First-principles data

Calculations on iridium incorporated on the molybdenum sublattice (IrMo) in molybdenum mononitride [Pnma] (chemical potentials bounded by the elemental phases or spontaneous vacancy formation, competing compounds not considered) with r2SCAN (remark: not checked against measurements; the perfect host can distort, which makes this less sure) yield a solution energy (Mo-rich, Ir from bulk Ir) of 3.36 eV and a solution energy (N-rich, Ir from bulk Ir) of 2.34 eV. With RPBE on r2SCAN geometries, we obtain for Sb interstitial in a-Ni60Nb40 (largest interstitial voids as initial sites, relaxed, arithmetic mean over sites) (remark: not checked against measurements; a learned potential made the glass) a solution energy (against bulk Sb) of 0.48 eV and a solution energy at the easiest hop's saddle (against bulk Sb) of 2.04 eV. With PBEsol on r2SCAN geometries, we obtain for one additional Ni atom in an amorphous SiOₓ network with x = 1.75 (charge +1, Fermi level at the gap centre, ⟨lowest-energy site⟩ averaged over the simulation cells) (remark: not checked against measurements; the glass is a bond-switching model) a solution energy (against bulk Ni) of 3.50 eV and a solution energy (against a free Ni atom) of -1.95 eV. With PBEsol on r2SCAN geometries, we obtain for tungsten incorporated on the scandium sublattice (WSc) in ScAl [Pm-3m] (chemical potentials bounded by the elemental phases or spontaneous vacancy formation, competing compounds not considered) (remark: not checked against measurements) a solution energy (Sc-rich, W from bulk W) of 2.33 eV and a solution energy (Al-rich, W from bulk W) of 1.40 eV. Calculations on Zn interstitial in a-SiBCN with 8% H (charge +2, Fermi level at the gap centre, ⟨lowest-energy site⟩ averaged over the simulation cells) with r2SCAN (remark: not checked against measurements; the glass is a bond-switching model; charge or spin leaves the guest in some cells; the guest binds to a flaw of the glass in some cells; the glass settled further in some cells) yield a solution energy (against bulk Zn) of 1.20 eV and a solution energy (against a free Zn atom) of -0.27 eV. Calculations on iridium incorporated on the molybdenum sublattice (IrMo) in molybdenum monophosphide [P-6m2] with r2SCAN (remark: not checked against measurements) yield a solution energy (against bulk Ir and bulk Mo) of 1.68 eV. Calculations on osmium incorporated on the zirconium sublattice (OsZr) in zirconium(IV) carbide [Fm-3m] with PBEsol on r2SCAN geometries (remark: not checked against measurements) yield a solution energy (against bulk Os and bulk Zr) of 4.20 eV. Calculations on Ir interstitial in a-Si4O5N2 (charge +3, Fermi level at the gap centre, ⟨lowest-energy site⟩ averaged over the simulation cells) with PBEsol on r2SCAN geometries (remark: not checked against measurements; a learned potential made the glass) yield a solution energy (against bulk Ir) of 8.89 eV and a solution energy (against a free Ir atom) of 0.52 eV. With r2SCAN+rVV10 on rescaled r2SCAN geometries, we obtain for a nitrogen interstitial defect (N_{i}) in elemental tantalum [Im-3m] (lowest-energy site, N coordinated by 6 Ta, N from NH3 with H2 released) (remark: the same calculation in r2SCAN missed its lab check on heats of solution) a solution energy (without zero-point energy) of -2.08 eV and a solution energy (with zero-point energy from r2SCAN) of -2.50 eV. Calculations on chromium incorporated on the titanium sublattice (CrTi) in titanium monosilicide [Pnma] with optB86b-vdW on r2SCAN geometries (remark: not checked against measurements) yield a solution energy (against bulk Cr and bulk Ti) of 1.83 eV. With r2SCAN, we obtain for Sn interstitial in a-Ru50Zr50 (largest interstitial voids as initial sites, relaxed, arithmetic mean over sites) (remark: not checked against measurements; a learned potential made the glass) a solution energy (against bulk Sn) of -0.39 eV. Calculations on beryllium incorporated on the platinum sublattice (BePt) in platinum dialuminide [Fm-3m] (chemical potentials bounded by the elemental phases or spontaneous vacancy formation, competing compounds not considered) with PBEsol on r2SCAN geometries (remark: not checked against measurements) yield a solution energy (Pt-rich, Be from bulk Be) of 2.71 eV and a solution energy (Al-rich, Be from bulk Be) of 0.11 eV.